Within DFT (r2SCAN), a VW₂GeSi₅(110) slab (No. 107) (film thickness 4.5 Å) is found to have a surface energy of 2.15 J/m2.
Within DFT (LDA), a Nb₃MoRu₂(100) slab (No. 65) (film thickness 8.9 Å) (remark: doubtful: it includes the strain energy of another functional's geometry) is found to have a surface energy of 2.91 J/m2.
a CaScAu₄(110) slab (No. 123) (film thickness 10.1 Å) was studied in DFT (PBEsol), where its surface energy equals 0.90 J/m2.
The (110) surface of Y3AgCu2 (P4/mmm) (7.4 Å film) was studied in DFT (PBEsol), where its surface energy equals 1.20 J/m2.
a TiMn₂Al(110) slab (No. 225) (film thickness 10.4 Å) was studied in PET-OMat-S (machine-learned potential), where its surface energy equals 2.07 J/m2.
Within DFT (PBEsol), a Ti₃GaC(110) slab (No. 12) (film thickness 11.8 Å) is found to have a surface energy of 2.59 J/m2.
Within hybrid DFT (HSE06), an YSeF(101̄0) slab (No. 194) (film thickness 3.5 Å) is found to have a surface energy of 0.56 J/m2.
a BeZnSn₂As₄(100) slab (No. 121) (film thickness 8.7 Å) was studied in DFT (PBEsol), where its surface energy equals 0.92 J/m2.